First-principles data

DFT-LDA gives K2PtF4 (Fmmm) (remark: doubtful: it relaxed to a cell whose proportions differ from the given one's by over 8%) a highest Gamma-point phonon wavenumber of the calculated cell of 497.3 cm⁻¹. GGA-PBEsol predicts that Cs2AgInBr3Cl3 (Cmcm) has a highest Gamma-point phonon wavenumber of the calculated cell of 250.9 cm⁻¹ and an E − E(Fmm2 ordering) of 15.76 meV atom⁻¹.